Calculated properties

magnesium metaniobate [P-31m, no. 162]
functional: DFT-r2SCAN
net spin moment: 0.00 μ_B/atom

Cu3Sn4 [C2/m, no. 12]
functional: DFT-r2SCAN
net spin moment: 0.00 μ_B/atom

LiYAu4 [F-43m, no. 216]
functional: DFT (LDA)
net spin moment: 0.00 μ_B/atom

Cr4ZrN5 [I4/m, no. 87]
functional: DFT-r2SCAN
net spin moment: 0.00 μ_B/atom

Li3Zn2Be2Al3S10 [I-42d, no. 122]
functional: DFT-r2SCAN
net spin moment: 0.00 μ_B/atom

AgAu2ScGa2O6 [C2/m]
functional: DFT-r2SCAN
net spin moment: 0.00 μ_B/atom

3R-moly disulfide
functional: r2SCAN+D4
net spin moment: 0.00 μ_B/atom

TiSi2As2SeS [Pnma, no. 62]
functional: DFT-r2SCAN
net spin moment: 0.00 μ_B/atom

HgSiI2 [Pmma, no. 51]
functional: HSE06+D3
net spin moment: 0.00 μ_B/atom

strontium dioxide [I4_1/acd, no. 142]
functional: DFT-r2SCAN
net spin moment: 0.00 μ_B/atom

Ti4Ni2Pt3 [Cmmm, no. 65]
functional: DFT-r2SCAN
remark: the magnetic order is undecided
net spin moment: 0.14 μ_B/atom

SrCaSi [Pnma, no. 62]
functional: DFT-r2SCAN
net spin moment: 0.00 μ_B/atom

NbAsO4 [Pnma, no. 62]
functional: r2SCAN+D4
net spin moment: 0.00 μ_B/atom

CaHf7C4N4 [R3m, no. 160]
functional: DFT (LDA)
net spin moment: 0.00 μ_B/atom

BeCdPo2 [I-42d, no. 122]
functional: r2SCAN+rVV10
net spin moment: 0.00 μ_B/atom

Co3Pt4Si [Cmmm, no. 65]
functional: DFT-r2SCAN
remark: the magnetic order is undecided
net spin moment: 0.79 μ_B/atom